compound; symmetry; system; method; remark; result
CoMn; Cmmm; -; DFT (PBEsol); "not the ground state; doubtful"; net magnetic moment μ 0.38 μ_B/atom
Ag4Cd2GeS8Si; Pm; +2% equibiaxial strain in (001), other strain components zero; DFT (PBEsol); -; electron band mass 0.14 m_0
LaRuPbSi; P21/m; -; hybrid DFT (HSE06); -; bulk elastic modulus 101 GPa
GeO6SnSr2; C2/m; -; DFT (PBEsol); -; electron band mass 0.35 m_0
PbSe2Zn; I-42d; -; PET-OMAD-S (machine-learned potential); without LO-TO splitting; highest optical phonon frequency at Γ 223 cm⁻¹
Ag4CdO8Zn; F-43m; -; SevenNet-l3i5 (machine-learned potential); without LO-TO splitting; highest optical phonon frequency at Γ 504 cm⁻¹
Ti4PbC2Se; P-6m2; -; PET-MAD-S 1.6 (machine-learned potential); -; "shear modulus (VRH average) 88.09 GPa; Young's modulus E in the Hill approximation 214.1 GPa; second-order elastic constant C11 249.0 GPa; second-order elastic constant C12 72.73 GPa; second-order elastic constant C13 61.23 GPa; second-order elastic constant C33 239.7 GPa"
CuPPtS2; Cmc21; -; r²SCANh; -; calculated lowest direct band-gap energy E_dir 1.201 eV